r2SCAN with HSE06 band edges gives Cl replacing O (Cl_O) in orthorhombic calcium zirconium trioxide (Wyck. 4c, x/a = 0.46, y/b = 0.25, z/c = 0.61) (remark: further charges may be stable) a zero-phonon line (ZPL) for hole capture at q = 0 of 5.41 eV, a lattice relaxation energy for hole capture by the 0 charge state of 0.78 eV, a mean energy of the phonons coupled to hole capture by a centre of charge 0 of 77 meV, a lower-bound estimate of the Huang–Rhys parameter S for hole trapping in charge state 0 of 10.1, a classical activation barrier to radiationless hole capture at a centre of charge 0 of 6.90 eV and a free-to-bound emission peak (radiative hole capture, initial q = 0) of 4.63 eV. r2SCAN predicts that the (010) surface of NaUO2(BO3) (Pbcm) (ending in O over U) has an occupied surface-state energy relative to the VBM of 0.28 eV and an isotropic surface stress f (tensile positive) of 1.4 N/m.